Relaxed structures from a DFT study of HfCp2Me2 adsorbed on hydroxylated anatase TiO2(001), with 4.7 terminal OH per nm²

They can include metastable forms and reference structures, such as a clean host or a free molecule. Learned potentials proposed many of the starting structures, and made any amorphous part.

A slab (C12H28HfO78Ti36), relaxed in r2SCAN+rVV10 with the first 63 atoms held:
155
Lattice="11.3252 0 0 0 11.3252 0 0 0 33" pbc="T T F"
H 8.209 0.358 5
H 1.219 0.565 5.51
H 5.074 3.08 5.616
O 7.602 0.597 5.709
H 11.316 2.146 5.725
O 0.296 0.587 5.818
O 3.492 0.589 5.821
H 3.692 1.567 5.768
H 7.426 2.144 5.76
O 11.254 3.138 5.788
O 4.137 3.077 5.883
O 7.269 3.125 5.881
O 0.017 5.879 6.621
O 3.733 5.895 6.627
O 7.56 5.909 6.598
O 11.28 9.149 6.622
O 3.805 9.166 6.598
O 7.571 9.197 6.658
Ti 11.31 4.165 7.205
Ti 3.755 10.856 7.22
Ti 7.536 10.867 7.233
Ti 3.772 4.221 7.28
Ti 7.527 4.213 7.252
Ti 11.322 10.812 7.269
Ti -0.001 7.499 7.414
Ti 3.772 7.538 7.405
Ti 7.549 7.511 7.417
O 9.453 11.131 7.65
O 5.666 11.151 7.643
O 1.909 3.917 7.657
O 9.411 4.004 7.693
O 5.644 4.198 7.778
O 5.663 7.532 7.775
O 9.434 7.519 7.785
O 1.884 7.566 7.78
O 1.871 10.9 7.752
O 3.765 3.738 9.233
O 7.541 3.722 9.218
O 11.323 3.737 9.187
O 7.551 11.246 9.197
O 11.315 11.25 9.237
O 3.781 11.277 9.204
O 3.774 7.502 9.328
O 7.546 7.479 9.333
O 11.324 7.494 9.337
Ti 1.874 3.714 9.639
Ti 9.431 3.734 9.633
Ti 5.655 11.305 9.639
Ti 9.438 11.298 9.65
Ti 5.659 3.75 9.663
Ti 1.887 7.501 9.727
Ti 5.658 7.518 9.728
Ti 9.437 7.51 9.728
Ti 1.89 11.271 9.658
O 1.877 1.839 10.058
O 5.665 1.846 10.059
O 9.434 1.844 10.06
O 1.883 5.615 10.093
O 5.657 5.631 10.125
O 9.435 5.617 10.103
O 1.894 9.389 10.119
O 5.66 9.404 10.093
O 9.427 9.398 10.096
O 5.654 11.287 11.607
O 9.438 11.296 11.639
O 1.877 3.721 11.672
O 5.666 3.723 11.693
O 9.426 3.726 11.677
O 1.888 7.51 11.678
O 5.659 7.518 11.698
O 9.431 7.511 11.686
O 1.882 11.292 11.653
Ti 1.891 9.41 12.037
Ti 5.66 9.41 12.029
Ti 9.427 9.416 12.027
Ti 5.653 1.831 12.083
Ti 1.886 1.855 12.108
Ti 9.431 1.869 12.095
Ti 1.882 5.604 12.1
Ti 5.668 5.588 12.124
Ti 9.43 5.602 12.124
O 3.773 9.421 12.434
O 7.546 9.408 12.426
O 11.322 9.391 12.421
O 3.767 1.84 12.53
O 7.551 1.818 12.51
O 11.312 1.828 12.546
O 3.778 5.621 12.531
O 11.322 5.598 12.538
O 7.54 5.62 12.572
O 5.666 1.447 13.983
O 1.894 5.969 14.012
O 1.882 9.424 13.993
O 9.435 9.425 13.978
O 5.662 9.467 13.982
O 1.886 1.669 14.072
O 9.412 1.718 14.091
O 5.635 5.777 14.115
O 9.449 5.869 14.062
Ti 11.32 9.409 14.326
Ti 3.779 9.428 14.353
Ti 7.545 9.402 14.35
Ti 3.782 1.407 14.515
Ti 7.54 1.396 14.479
Ti 11.316 1.444 14.517
Ti 0.006 6.077 14.508
Ti 3.777 6.087 14.489
Ti 7.556 6.051 14.56
O 3.798 7.768 15.102
O 7.532 7.77 15.123
O 11.312 7.786 15.122
O 7.591 11.059 15.127
O 11.309 11.095 15.092
O 3.733 11.049 15.172
O 4.032 2.482 15.903
O 7.2 2.503 15.91
O 3.482 4.983 15.943
O 0.16 5.051 15.943
O 0.006 2.48 16.028
H 3.848 3.465 15.978
O 7.626 5.052 15.999
H 0.061 4.064 16.06
H 7.562 4.061 16.061
H 6.268 2.497 16.19
H 2.579 5.038 16.298
H 1.844 9.322 16.74
H 0.213 2.033 16.875
H 9.772 8.388 16.904
H 9.309 11.03 17.129
H 0.724 0.341 17.373
H 0.531 7.145 17.603
C 9.499 8.919 17.803
C 1.821 8.951 17.754
C 9.242 10.303 17.924
C 1.129 7.808 18.208
C 0.497 0.514 18.432
H 10.978 1.203 18.536
H 3.082 10.436 18.83
H 1.382 0.953 18.899
C 2.474 9.545 18.862
C 9.322 8.33 19.083
H 9.435 7.282 19.315
Hf 11.322 9.796 19.263
C 8.911 10.57 19.271
C 1.33 7.711 19.605
H 8.699 0.218 19.689
C 2.176 8.775 20.004
C 8.95 9.352 19.984
H 0.92 6.95 20.253
H 2.514 8.969 21.009
H 8.759 9.231 21.039
C 0.08 10.373 21.426
H 1.037 10.856 21.648
H 10.609 11.08 21.68
H 11.313 9.526 22.116
